Computed values

Within rev-vdW-DF2, Si₂Cl₆ on unpassivated, bare Cu(111) (not dissociated, surface concentration 1.14E14 cm-2) (remark: the same calculation in r2SCAN+rVV10 missed its lab check; at best metastable, as a reacted form is lower in r2SCAN+rVV10) is found to have an energy of adsorption, negative when adsorption is favorable of -0.50 eV.
Ru(EtCp)2 adsorbed on bare Co(0001) (coverage 0.68 per nm², intact) was studied in r²SCAN+rVV10 (remark: this method missed its lab check), where its energy of adsorption, negative when adsorption is favorable equals -1.28 eV.
SiMe3(OMe) adsorbed on bare Cu2O(111) (coverage 0.81 per nm², intact) was studied in r²SCAN+rVV10 (remark: not checked against measurements), where its energy of adsorption, negative when adsorption is favorable equals -1.24 eV.
SiHMe3 adsorbed on fluorinated β-Ga2O3(010), with 2.9 terminal F and 8.7 bridging F per nm² (not dissociated, surface concentration 0.73E14 cm-2) was studied in rev-vdW-DF2//r²SCAN+rVV10 (remark: not checked against measurements; the surface is metastable, as it has a lower form; at best metastable, as a reacted form is lower in r2SCAN+rVV10), where its energy of adsorption, negative when adsorption is favorable equals -1.04 eV.
SiCl₄ adsorbed on Si(100)-(2×1) with one OH and one H per dimer, all OH on the same side of the row (not dissociated, surface concentration 0.85E14 cm-2) was studied in ωB97M-V//r²SCAN+rVV10 (remark: not checked against measurements), where its energy of adsorption, negative when adsorption is favorable equals -0.42 eV.
Me3SiCl on pristine AlN(101̄0) (not dissociated, surface concentration 1.08E14 cm-2) was studied in HSE06-D3//r²SCAN+rVV10 (remark: not checked against measurements; at best metastable, as a reacted form is lower in r2SCAN+rVV10), where its energy of adsorption, negative when adsorption is favorable equals -1.24 eV.
Within ωB97M-V//r²SCAN+rVV10, adsorbed (CH3)3Ga on a bare MgO(100) surface (not dissociated, surface concentration 0.71E14 cm-2) (remark: not checked against measurements) is found to have an energy of adsorption, negative when adsorption is favorable of -1.38 eV.
SiHCl₃ adsorbed on OH-terminated amorphous InGaZnO₄ (6.9 OH nm⁻²) (not dissociated, surface concentration 0.86E14 cm-2) was studied in r²SCAN+rVV10 (remark: not checked against measurements; one small patch, and a learned potential made the glass; the surface is metastable, as it has a lower form; at best metastable, as a reacted form is lower in r2SCAN+rVV10; a bond of the surface opens), where its energy of adsorption, negative when adsorption is favorable equals -1.34 eV.